First-principles data

formula  symmetry  system  functional  remark  result
PdNiCu2  R-3m  (11-20) surface, 3.9 Å film  PBEsol+SOC  -  DOS within ~0.2 eV of EF 0.973 states/eV per atom; largest atomic spin magnetic moment 0.612 μ_B; highest atom-resolved orbital moment mL in absolute value 0.061 μ_B
CaScTiPt2  I-4m2  (100) surface, 8.7 Å film  rev-vdW-DF2  -  DOS within ~0.2 eV of EF 1.183 states/eV per atom
CrMoN4Ta2  P-6m2  (11-20) face, t_film = 7.1 Å  r2SCAN  -  DOS within ~0.2 eV of EF 0.595 states/eV per atom
BaCuGa4Pt2  R-3m  (10-10) face, t_film = 4.9 Å  r2SCAN  doubtful  DOS within ~0.2 eV of EF 0.379 states/eV per atom
Al2CTi6  Fm-3m  -  r2SCAN  -  DOS within ~0.2 eV of EF 1.006 states/eV per atom; spin polarization around the Fermi energy -55.07 %; largest atomic spin magnetic moment 0.267 μ_B
CuTe2Ti6  P-62m  (10-10) face, t_film = 6.1 Å  HSE06  -  DOS within ~0.2 eV of EF 0.830 states/eV per atom
Ca2Cu4Mg  I4/mcm  (101) face, t_film = 6.0 Å  HSE06  doubtful  DOS within ~0.2 eV of EF 0.323 states/eV per atom
GaNZr2  R3m  (11-20) face, t_film = 9.7 Å  r2SCAN+SOC  -  DOS within ~0.2 eV of EF 0.579 states/eV per atom
B2Pt3  R-3c  (10-10) face, t_film = 3.4 Å  PBEsol  -  DOS within ~0.2 eV of EF 0.322 states/eV per atom
Au3GaInSb  P2_1/m  (100) face, t_film = 7.7 Å  rev-vdW-DF2  doubtful  DOS within ~0.2 eV of EF 0.353 states/eV per atom
Ba2Bi  I4/mmm  (100) face, t_film = 7.8 Å  r2SCAN  -  DOS within ~0.2 eV of EF 0.751 states/eV per atom
Au4MgTi  P4/mmm  -  r2SCAN  -  DOS within ~0.2 eV of EF 0.605 states/eV per atom
A15 Fe  Pm-3n  (001) surface, 5.0 Å film  PBEsol  -  DOS within ~0.2 eV of EF 1.071 states/eV per atom; spin polarization around the Fermi energy -15.76 %; largest atomic spin magnetic moment 2.896 μ_B
MnNi2  I4_1/amd  (101) face, t_film = 10.4 Å  r2SCAN  -  DOS within ~0.2 eV of EF 0.631 states/eV per atom; largest atomic spin magnetic moment 4.135 μ_B
Al4LaNb2  I4/mmm  (100) face, t_film = 3.5 Å  SG4  -  DOS within ~0.2 eV of EF 1.347 states/eV per atom
Ru2Si2Zr  I4/mmm  (100) face, t_film = 4.1 Å  r2SCAN  -  DOS within ~0.2 eV of EF 0.975 states/eV per atom
Cu5Rh  P4/mmm  -  r2SCAN  -  DOS within ~0.2 eV of EF 0.637 states/eV per atom
LaMg8  I4/mmm  (110) face, t_film = 6.8 Å  r2SCAN+SOC  -  DOS within ~0.2 eV of EF 0.527 states/eV per atom
Ge6Mo2W  Fmmm  (001) face, t_film = 14.0 Å  r2SCAN  -  DOS within ~0.2 eV of EF 0.554 states/eV per atom
CoFe2Mn2  Fmmm  (010) face, t_film = 3.9 Å  PBEsol  -  DOS within ~0.2 eV of EF 1.121 states/eV per atom; spin polarization around the Fermi energy -16.70 %; largest atomic spin magnetic moment 2.502 μ_B
HfZr5N5  C2/m  (100) surface, 9.6 Å film  r2SCAN  doubtful  DOS within ~0.2 eV of EF 0.458 states/eV per atom
CuPt2  I4/mmm  (001) face, t_film = 11.2 Å  HSE06  -  DOS within ~0.2 eV of EF 0.789 states/eV per atom
AuPtSn2Sr  P4/nmm  (100) face, t_film = 4.7 Å  TASK  -  DOS within ~0.2 eV of EF 0.410 states/eV per atom
MgSc2Zn  P4mm  (110) surface, 11.1 Å film  r2SCAN-L  -  DOS within ~0.2 eV of EF 1.159 states/eV per atom